Calculated properties

At the DFT-HSE06 level, the (001) surface of LiGdO2 in Pnma (7.9 Å film) shows a calculated band gap of 3.1 eV.
At the HISS level, Mo₈W in I4/mmm shows a density of states within about 0.2 eV of the Fermi level of 0.378 states/eV per atom.
According to DFT-PBEsol, gold on the zinc site in Ga₃Zn₂Ca in P6/mmm (1 in 12) has a density of states within about 0.4 eV of the Fermi level of 0.341 states/eV per atom.
According to optPBE-vdW, RhMg₂Ca in Pnma has a calculated band gap of 0.0 eV.
According to SevenNet-l3i5 (machine-learned potential), a neutral platinum vacancy (11-fold site) in Pt₅CrP in P4/mmm (28-atom cell, from the pure elements) has a formation energy of 0.8 eV.
According to HISS, a neutral Al vacancy in RuRhAlSi in F-43m (32-atom cell) has a density of states within about 0.4 eV of the Fermi level of 0.096 states/eV per atom.
According to r2SCAN-L, Ag2Cu7 in Immm has a density of states within about 0.2 eV of the Fermi level of 0.275 states/eV per atom.
According to DFT-HSE06, a neutral tantalum vacancy in Ta₂BaKO₆ in Fm-3m (30-atom cell) has a density of states within about 0.4 eV of the Fermi level of 0.380 states/eV per atom.
At the DFT-HSE06 level, the (11-20) surface of RuTlF6 in R-3m (7.7 Å film) shows a calculated band gap of 3.3 eV.
According to HSE12s, the (110) IrFr₃F₆ surface in Fm-3m (6.8 Å film) (remark: doubtful: the cells may differ in a second way, such as a distortion that only some of them made, so their differences needn't come from the stated change) has an ionization energy of 4.7 eV.
At the DFT-r2SCAN level, the (110) RhMo₄V₅ surface in P4/mmm (4.3 Å film) shows a density of states within about 0.2 eV of the Fermi level of 1.233 states/eV per atom.
At the DFT-r2SCAN level, NbVO₄ in C2/c shows a largest spin moment on one atom of 1.537 μB.
At the AFQMC level, KBr in R3m shows a cohesive energy of 3.081 eV/atom. When KBr (Fm-3m) is measured, the cohesive energy is 142 kcal/mol, or 3.08 eV per atom (six-coordinate structure).
At the DFT-r2SCAN level, the (010) surface of Ga3NAsSb in Cm (3.8 Å film) shows an electron affinity of 3.6 eV.
At the MS2 level, NbNa₃Se₄ in I-43m shows an electron effective mass of 0.95 electron masses.
According to EV93, zirconium on the indium site in chalcopyrite InAgS₂ in I-42d (25% Zr) has a calculated widest gap near the Fermi level of 1.345 eV and a calculated gap between filled and empty levels of 0.000 eV. As measured, undoped InAgS2 (chalcopyrite, I-42d) has a band gap of 1.9 eV (298 K, low-temperature form).
According to DFT-r2SCAN, a film, in (10-10) orientation, of AlHf₂B₆ (about 9 Å thick ({11-20} on the underlying hexagonal axes), with Nb for the outermost Hf) has a density of states within about 0.2 eV of the Fermi level of 0.302 states/eV per atom.
At the PET-OMat-S (machine-learned potential) level, TaNbPt4Al10 in Cmmm shows a volume of 16 Å³ per atom.
At the r2SCAN+rVV10 level, the (010) GaNiAg₂F₈ surface in Cmmm (11.1 Å film) shows a density of states within about 0.2 eV of the Fermi level of 0.290 states/eV per atom, a spin polarisation near the Fermi level of 86.85 % and a largest spin moment on one atom of 1.552 μB.
According to DFT-PBEsol, Ga₂Pt₂Ca in P4/nmm has a density of states within about 0.4 eV of the Fermi level of 0.413 states/eV per atom.
According to DFT-r2SCAN, Ni₅PdPtCo in P4/mmm has a lattice constant a of 3.727 Å, a lattice constant c of 6.840 Å, a density of 11.43 g/cm³, a mean distance to the nearest neighbour of 2.483 Å and a mean distance from Co to its 12 nearest neighbours of 2.501 Å.
At the HISS level, the (11-20) surface of Pt2PdSi4 in R-3m (9.6 Å film) (remark: doubtful: it includes the strain energy of another functional's geometry) shows a surface energy of 1.3 J/m².
At the DFT-PBEsol level, Ag₃Au₂La₄ in P-3m1 shows a bulk modulus of 64 GPa.
According to DFT-PBEsol, neodymium on the cerium site (21-fold site) in NiCeB₄ in I4/mmm (1 in 4) has a density of states within about 0.4 eV of the Fermi level of 0.962 states/eV per atom, a spin polarisation near the Fermi level of 23.77 %, a net spin moment of the cell of 3.411 μB and a largest spin moment on one atom of 2.985 μB.